Computed values

crystal  symmetry  functional  remark  magnetization M [μB per atom]
Cd8Sn4Ge4AsP15  P1  r²SCANh  -  0.00
Hg7In32MoSe24  P1  r²SCAN+rVV10  -  0.00
Al2Fe3Mn4  No. 2  r²SCAN  -  2.33
Cu8S12Si3Zr  No. 1  B3LYP  -  0.00
Ga29Mn6  No. 2  r²SCAN  -  0.00
Fe3Ga2Ge4  No. 63  r²SCAN  -  0.00
HfLaPd6  No. 123  r²SCAN  -  0.00
ClF2Gd  No. 63  r²SCAN  the magnetic order is undecided  1.75
Al4C2SSe  No. 82  r²SCANh  -  0.00
Al2Hf6N  No. 225  GGA-PBEsol  -  0.00
tetragonal BiOI  P4/nmm  HSE06+D3  -  0.00
Ba2Br2Te  No. 62  r²SCAN  -  0.00
Bi2PbS4  No. 166  HSE06+D3  -  0.00
As2Mg2Zn  No. 73  r²SCAN+rVV10  -  0.00
Sr16Mn7RuMo8O48  P-1  r²SCAN+U  -  0.06
Ag2Ba2Sn  No. 15  r²SCAN  -  0.00